Zr₄NiGe (I422)
functional: DFT-r2SCAN
average volume per atom: 19.3 A^3/atom

BaWN₃ (P2₁/c)
functional: the Bethe-Salpeter equation for an X-ray absorption spectrum (on r²SCAN's bands)
remark: at one of N's 3 sites
Bethe–Salpeter N 1s photoabsorption cross section at the lowest-energy peak: 2.28 Mb

MgTi₄N₅ (I4/m)
functional: DFT-r2SCAN
bulk elastic modulus: 272 GPa

In₂Ti₅N₃ (R-3m)
functional: anisotropic Eliashberg theory in r²SCAN
anisotropic Eliashberg T_c (r2SCAN, with any spin-orbit correction): 4.8 K

Sc₅P₃ (P6₃/mcm)
functional: r²SCAN+rVV10
volumetric mass density: 3.70 g/cm^3
energy relative to competing phases: 10 meV/atom
atomization energy per atom: 5.31 eV/atom
density of states at the Fermi level: 0.65 per eV per atom

NaCu(SO₄)F (C2/c)
functional: DFT-r2SCAN
ΔE (1st peak − 1st inflection point): 1.9 eV

Mg₃HgO₄ (Pmn2₁)
functional: DFT-HSE06
calculated energy band gap: 2.59 eV

(101) RbTl₃O₅ surface (Pnma)
functional: DFT-r2SCAN
IP: 4.74 eV